Simulation summary

C (Fd-3m), Li on C's site, charge -2, spin 1/2, about C3v symmetry, nucleus: C with 3 C at 1.49 Å and 1 Li at 1.86 Å, with the most spin; DFT-HSE06; isotropic ¹³C hyperfine coupling a: 172 MHz; axial ¹³C hyperfine coupling b (A∥ = a + 2b): 55.1 MHz; net spin on the atom (in its Voronoi cell): 0.466 electrons; net s spin on the atom (in its PAW sphere): 0.033 electrons; net p spin on the atom (in its PAW sphere): 0.299 electrons
4H-silicon carbide, O$_\text{C}$–C$_\text{Si}$ center, 4H polytype, charge +1, spin 1/2, on the hexagonal site of C and the quasi-cubic site of Si, about Cs symmetry, nucleus: C with 3 C at 1.56 to 1.57 Å, part of the defect and with the most spin; r2SCAN on HSE06 geometries (remark: in a test radical the isotropic part was over 25% off the all-electron value); isotropic ¹³C hyperfine coupling a: 161 MHz; axial ¹³C hyperfine coupling b (A∥ = a + 2b): 65.0 MHz